{"compound": "amorphous InGaZnO_x (In/Ga/Zn molar ratio 2/1/2)", "system": "O atom (bonded to 2 Ga and 2 Zn; to 2 Ga and 1 Zn without the defect; 3.73 Å from the defect) at interstitial H (charge -1; as H on metal; nearest metals Ga at 1.7 Å, Ga at 1.8 Å, In at 2.7 Å, Zn at 3.0 Å and Ga at 3.3 Å)", "method": "r2SCAN", "remark": "not checked against measurements; a learned potential made the glass; usually not the lowest form at this charge; without the cell's charged background, about 0.2 eV higher per unit of positive charge; with the core hole its sign may differ", "initial-state ΔBE(O 1s) vs. the O mean in the defect-free film [eV]": -0.02, "O 1s binding energy shift in the initial-state approximation, relative to the same atom without the defect [eV]": -0.12}